Calculated properties

4H-silicon carbide, substitutional nickel impurity at the silicon site, 4H structure, defect on Si_h with net charge -1 and 3 unpaired electrons; r2SCAN meta-GGA; Ni self-force constant along the softest principal axis 14.7 eV/Å²; intermediate principal value of the onsite force-constant tensor Φii of the nickel atom 14.9 eV/Å²; on-site force constant of Ni along the stiffest direction 14.9 eV/Å²